Co atom dissolved interstitially in amorphous MgAl₂O₄, charge +3 e, most stable site in each amorphous cell, cell-averaged by r²SCAN (remark: this method missed its lab check; a learned potential made the glass) => distance between Co and the closest atom 1.79 angstrom
HF-assisted Si-O hydrolysis step in aqueous etching of SiO₂ (modeled by the Si(OSiH₃)₃-OH cluster), associative pathway, 3 additional explicit waters, etchant concentration 1 mol/L by B3LYP-D4/C-PCM (remark: this method missed its lab check) => G(top) − G(bottom) at 25 °C for the two points that set the ωB97M-V barrier 91.4 kJ/mol
CoSi2 (Fm-3m), randomly placed Ir atoms on Co sites, 2.9 per 100 lattice sites, or 9% of the Co sites by GGA-PBEsol => typical d_NN(Ir–Ir) 3.85 angstrom, typical shortest Ir–Co distance for each Ir atom 3.77 angstrom, typical shortest Ir–Si distance for each Ir atom 2.42 angstrom, typical d_NN(Co–Co) 3.74 angstrom, typical shortest Co–Si distance for each Co atom 2.29 angstrom, typical d_NN(Si–Si) 2.60 angstrom
diamond cubic Si (Fd-3m), Au on Si's site next to N on Si's site, net spin 2 μB at charge 0 and 1 μB at charge -1 by r2SCAN + one-dimensional multiphonon theory with HSE06 coupling (remark: the spin is unsure; from an extrapolated curve; other routes probably dominate; such values missed their lab check badly, and real capture can be far faster) => hole-capture cross section of the -1 charge state at 300 K, direct multiphonon process 1.4e-17 cm²
aluminum antimonide (F4̄3m), [100] tensile deformation with full transverse and shear relaxation by RPBE (remark: the same calculation in r2SCAN missed its lab check) => ideal tensile strength (first maximum of the true stress) 13.6 GPa
β-Si₃N₄ (0001) with surface densities of 6.0 nm⁻² for NH₂ and 6.0 nm⁻² for NH, N atom (in BClH3N2; bonded to H, B and N) of the adsorbed product of the step N-BCl2* + N2H4 → N-BCl(NHNH2)* + HCl (earlier: BCl3 binds at N-H and loses Cl as HCl), θ = 0.67 nm⁻² by r2SCAN on r2SCAN+rVV10 geometries (remark: the product may have lower forms) => initial-state Bader charge of N (no core hole) -1.22 e, Q_Bader of N (final state, incl. core-hole charge) -1.11 e, screening electrons gained by the adsorbate with the core hole (Bader count, which overstates charge transfer) 0.18
4H-SiC(0001):H (1 H per top Si), etch step (*C)SiF3 + HF(g) + H2O(g) → *CH + H2O(g) + SiF4(g) (HF breaking the last Si-C back bond, with H2O as the proton's relay; once the site has reacted with 2 HF), cell area 0.98 nm² by r2SCAN+rVV10 (remark: on the hexagonally stacked one of this polytype's two terraces; the saddle covers only a later part of the step) => ΔZPE‡ (relative to the adsorbed state) 0.01 eV, change in zero-point energy from the separated reactants to the transition state 0.15 eV
gas-phase ion-pair formation e⁻ + AlH(NMe2)2 → AlH(NMe2)⁻ + NMe2⁺ (rearranged) + e⁻ by r2SCAN-D4//ωB97X-D3(BJ) (remark: not checked against measurements) => thermochemical threshold at 0 K 8.66 eV
rutile tin dioxide, Hg_Sn center, N↑ − N↓ equivalent to 1 μB at q = +1 and 2 μB at q = 0 by DD-r2SCAN + one-dimensional multiphonon theory with HSE06 coupling (remark: other routes probably dominate; such values missed their lab check badly, and real capture can be far faster) => σ_n (direct multiphonon, 300 K, q = +1) 2.8e-22 cm²
titanium silicon carbide (P6₃/mmc), Zn_Ti center, most stable of the symmetry-inequivalent sites by r²SCAN => QTAIM atomic charge q(Zn) 0.73 e, Zn site moment, m(Zn) 0 Bohr magnetons, Ω_rel 1.3 Å3, minimum Zn-C distance 2.12 angstrom, minimum Zn-Si distance 2.73 angstrom
the aqueous cleavage of the W-N bond of WO2(OH)-NHWO2OH (a cluster model of the oxidised surface of a nitride of W) by OH⁻, 3 further explicit waters, etchant at 1 mol/L, hydrolysis by r2SCAN-D4/SMD//B3LYP-D4 (remark: this method missed its lab check; includes the metal's uptake of water; the metal may hold too few waters; forms with a further bridge, which can be much lower, were left out) => complexation free energy at 25 °C (reactant complex minus separated reactants) -123.8 kJ/mol, free energy change from the separate reactants to the W-N bond-breaking transition state at 25 °C -113.7 kJ/mol, Gibbs free energy of the product complex relative to the separated reactants at 25 °C -192.2 kJ/mol
Al3Sc (Pm-3m), dissolved Sb, rich limits set by the pure elements or spontaneous vacancies, ignoring other compounds by RPBE on r2SCAN geometries (remark: the same calculation in r2SCAN missed its lab check) => Q (V_Al mechanism, equilibrium, Al-rich, from the most stable site) 1.95 eV, activation energy for Al-vacancy-mediated diffusion at equilibrium under Sc-rich conditions, referenced to the most stable site 1.37 eV